Simulation summary

DFT-PBE gives PbSrZr2O6 in P4/mmm a relative energy E_rel (reference: Amm2 structure) of 21.59 meV atom⁻¹.

DFT-PBE gives STO in P4mm a relative energy E_rel (reference: Amm2 structure) of 0.30 meV atom⁻¹.

rigid-ion Morse (force field) gives ordered Ba0.5Sr0.5ZrO3 in Amm2 (started as Cm) a relative energy E_rel (reference: Amm2 structure) of 0.00 meV atom⁻¹.

WC gives potassium niobium oxide in Amm2 (started as Pm) a relative energy E_rel (reference: Amm2 structure) of 0.00 meV atom⁻¹.

DFT (r2SCAN) gives KAlZr2O6 in Amm2 (started as Cm) a relative energy E_rel (reference: Amm2 structure) of 0.00 meV atom⁻¹.

DFT (r2SCAN) gives cubic BaTiO3 in Pm-3m (remark: doubtful: it includes the strain energy of another functional's geometry) a relative energy E_rel (reference: Amm2 structure) of 4.49 meV atom⁻¹.

MACE-MPA-0 (machine-learned potential) gives CoFe in Cmmm a relative energy E_rel (reference: Amm2 structure) of -3.97 meV atom⁻¹.

MS2 gives KLaTi2O6 in Fm-3m (remark: doubtful: it includes the strain energy of another functional's geometry) a relative energy E_rel (reference: Amm2 structure) of 53.97 meV atom⁻¹.

DFT-PBEsol predicts that ordered SrZr0.5Hf0.5O3 in P4mm has a relative energy E_rel (reference: Amm2 structure) of -0.32 meV atom⁻¹.

DFT-PBEsol predicts that KBiHf2O6 in Fm-3m has a relative energy E_rel (reference: Amm2 structure) of 152.2 meV atom⁻¹.

revPBE predicts that NaYZr2O6 in Fm-3m (remark: doubtful: it includes the strain energy of another functional's geometry) has a relative energy E_rel (reference: Amm2 structure) of 189.8 meV atom⁻¹.

rev-vdW-DF2 predicts that ordered PbS0.5Se0.5 in R-3m has a relative energy E_rel (reference: Amm2 structure) of -46.96 meV atom⁻¹.